{"compound": "Cu_5/H:Si(100)-(2×1), each dimer atom singly H-capped", "system": "lowest form found, unreacted with the surface", "method": "rev-vdW-DF2", "remark": "the same calculation in r2SCAN+rVV10 missed its lab check; rests on an intact structure that is metastable against reacting with the surface", "formation energy per metal atom (reference: bulk metal) [eV]": 1.17, "E_b = (E_slab + n E_atom − E_cluster/slab)/n [eV]": 2.43, "fragmentation energy, N → 3 + 2 atoms, both fragments adsorbed [eV]": 1.08}
{"compound": "Ru ad-cluster of 3 atoms on a freestanding MoS₂ sheet one layer thick, lacking one in 16 of its top S atoms", "system": "lowest form found, unreacted with the surface", "method": "r2SCAN+rVV10", "remark": "this method missed its lab check", "formation energy per metal atom (reference: bulk metal) [eV]": 2.28, "E_b = (E_slab + n E_atom − E_cluster/slab)/n [eV]": 4.39}